Simulation summary

Calculations on TiTl$_2$O$_3$ (space group P2$_1$/m) with r2SCAN+rVV10 yield a calculated density of 7.78 g/cm³, a signed distance to the hull of all other phases (positive above) of 13 meV atom⁻¹ and an E$_{coh}$ per atom of 5.11 eV atom⁻¹.

With anisotropic Eliashberg theory in PBEsol, we obtain for AlRe (space group P4/nmm) a critical temperature within the anisotropic Migdal–Eliashberg formalism of 0.0 K.

Calculations on Zn5Sb2Br4 (space group I-4) with hybrid DFT (HSE06) yield a theoretical direct gap E$_g$^dir of 2.67 eV.

Calculations on K2Sn(BO3)2 (space group R-3m) with DFT (r2SCAN) yield a net magnetic moment μ of 0.0 μB per atom.